Within r²SCAN+rVV10, BeTl$_{2}$Cl$_{4}$ (Pnma, orthorhombic) is found to have a density of 5.21 g/cm^3, a decomposition energy (negative if stable) of -13 meV/atom and a cohesive energy of the solid of 3.46 eV per atom.
Li$_{2}$WO$_{6}$Te (R3, rhombohedral) was studied in r²SCAN+rVV10, where its density equals 6.03 g/cm^3, its decomposition energy (negative if stable) equals 44 meV/atom and its cohesive energy of the solid equals 5.13 eV per atom. Measurements on Li2WO6Te (P21/c) find a density of 5.729 g/cm³ (calculated from unit cell).
CaMg4Hg (Cmcm) was studied in r²SCAN, where its density equals 3.73 g/cm^3, its decomposition energy (negative if stable) equals 40 meV/atom, its cohesive energy of the solid equals 1.75 eV per atom and its Fermi-level density of states equals 0.47 per eV per atom.
Within r²SCAN+rVV10, ZnBa$_{2}$F$_{6}$ (I4/mmm, tetragonal) is found to have a density of 5.67 g/cm^3 and a cohesive energy of the solid of 4.99 eV per atom.